First-principles data

We ran HSE06 on Cs$_{2}$KRbTeSe$_{5}$ (Cm) and found that its energy of mixing ΔE$_{mix}$ (reference states: Cs$_{2}$KRbTe$_{6}$ and Cs$_{2}$KRbSe$_{6}$, both in space group Cm) is -23.42 meV/atom.